With DFT (r2SCAN), we obtain for a neutral Zn vacancy (site 2 of 3) in MgLa2Cu3Zn4 (P-4m2) (40-atom cell) a mean outward shift of the defect site's first shell of neighbours of -0.046 Å and a largest shift of a host atom of 0.093 Å.